1. Na2CsH3 in No. 71: MACE-MPA-0 (machine-learned potential) Hill shear modulus 11.96 GPa, VRH Young's modulus 30.11 GPa, Poisson's ratio from the Hill-averaged bulk and shear moduli 0.259, aggregate compressional wave velocity VP 3.772 km s⁻¹, polycrystalline transverse sound velocity 2.152 km s⁻¹, Debye temperature (elastic) 264.6 K
2. Au4KCs3 in No. 221: PET-MAD-S 1.6 (machine-learned potential) Hill shear modulus 6.54 GPa, VRH Young's modulus 16.41 GPa, C11 29.06 GPa, C12 2.15 GPa, C44 3.85 GPa, Poisson's ratio from the Hill-averaged bulk and shear moduli 0.254
3. AlScGa6O12 in No. 148: MACE-MPA-0 (machine-learned potential) Hill shear modulus 67.83 GPa, VRH Young's modulus 180.8 GPa, C11 270.1 GPa, C12 125.3 GPa, C13 143.2 GPa, C33 263.3 GPa
4. Ga2CuPt4Y in No. 123: PET-OMAD-S (machine-learned potential) Hill shear modulus 47.59 GPa, VRH Young's modulus 130.3 GPa, C11 213.6 GPa, C12 136.8 GPa, C13 144.2 GPa, C33 222.0 GPa
5. AlVO4 (aluminum vanadate) in No. 216: BLYP Hill shear modulus 22.46 GPa, VRH Young's modulus 62.31 GPa, C11 111.2 GPa, C12 82.75 GPa, C44 30.48 GPa
6. In3AlGa2Sb6 in P31m: DFT-PBEsol Hill shear modulus 23.51 GPa, VRH Young's modulus 60.31 GPa, highest Γ-point phonon frequency of the simulation cell 288.8 1/cm, energy of mixing ΔE_mix (reference states: InGaSb2 and InAlSb2, both in space group P3m1) 1.307 meV atom⁻¹, Poisson's ratio from the Hill-averaged bulk and shear moduli 0.282, HV (empirical estimate) 3.550 GPa
7. SrZrF6 in Fm-3m: SevenNet-l3i5 (machine-learned potential) Hill shear modulus 17.27 GPa, VRH Young's modulus 46.24 GPa, Poisson's ratio from the Hill-averaged bulk and shear moduli 0.339
8. GaMn2AgTe4 in No. 121: SevenNet-l3i5 (machine-learned potential) Hill shear modulus 13.41 GPa, VRH Young's modulus 36.26 GPa, Poisson's ratio from the Hill-averaged bulk and shear moduli 0.352, aggregate compressional wave velocity VP 3.367 km s⁻¹, polycrystalline transverse sound velocity 1.610 km s⁻¹, Debye temperature (elastic) 169.8 K
9. LiK2Sb in No. 216: MACE-MPA-0 (machine-learned potential) Hill shear modulus 2.65 GPa, VRH Young's modulus 7.64 GPa, C11 34.05 GPa, C12 14.30 GPa, C44 0.62 GPa, Poisson's ratio from the Hill-averaged bulk and shear moduli 0.439
10. Al6AsN5 in P31m: DFT-PBEsol Hill shear modulus 93.42 GPa, VRH Young's modulus 236.2 GPa, highest Γ-point phonon frequency of the simulation cell 715.4 1/cm, energy of mixing ΔE_mix (reference states: AlN and AlAs, both in space group P63mc) 155.1 meV atom⁻¹, Poisson's ratio from the Hill-averaged bulk and shear moduli 0.264, aggregate compressional wave velocity VP 9.055 km s⁻¹
11. PdIr in No. 123: PET-OMat-S (machine-learned potential) Hill shear modulus 117.4 GPa, VRH Young's modulus 304.4 GPa, C11 411.3 GPa, C12 152.8 GPa, C13 196.8 GPa, C33 331.8 GPa
12. Au2HgGeS2Te2 in C2: MACE-MPA-0 (machine-learned potential) (remark: doubtful: it relaxed to a cell whose proportions differ from the given one's by over 8%) Hill shear modulus 7.94 GPa, VRH Young's modulus 21.32 GPa, Poisson's ratio from the Hill-averaged bulk and shear moduli 0.342, aggregate compressional wave velocity VP 2.193 km s⁻¹, polycrystalline transverse sound velocity 1.074 km s⁻¹, Debye temperature (elastic) 115.9 K
13. Cd3Ca2SrO6 in No. 12: DFT-PBEsol Hill shear modulus 57.03 GPa, VRH Young's modulus 147.9 GPa, highest Γ-point phonon frequency of the simulation cell 460.7 1/cm, energy of mixing ΔE_mix (reference states: SrCa5O6 and SrCd5O6, both in space group C2/m) -11.54 meV atom⁻¹, Poisson's ratio from the Hill-averaged bulk and shear moduli 0.297, aggregate compressional wave velocity VP 5.697 km s⁻¹
14. Cu2Hg2Ga2TeS5 in P1: DFT-PBEsol Hill shear modulus 25.37 GPa, VRH Young's modulus 67.81 GPa, Poisson's ratio from the Hill-averaged bulk and shear moduli 0.336, aggregate compressional wave velocity VP 4.115 km s⁻¹, polycrystalline transverse sound velocity 2.043 km s⁻¹, Debye temperature (elastic) 244.5 K
15. AuNbTiTa in No. 99: PET-OMat-S (machine-learned potential) Hill shear modulus 49.00 GPa, VRH Young's modulus 133.0 GPa, C11 203.3 GPa, C12 140.8 GPa, C13 126.1 GPa, C33 204.0 GPa
16. Sc3AlGeO8 in Cm: MACE-MPA-0+D3(BJ) (machine-learned potential) Hill shear modulus 51.03 GPa, VRH Young's modulus 135.4 GPa, Poisson's ratio from the Hill-averaged bulk and shear moduli 0.327, aggregate compressional wave velocity VP 6.956 km s⁻¹, polycrystalline transverse sound velocity 3.530 km s⁻¹, Debye temperature (elastic) 524.9 K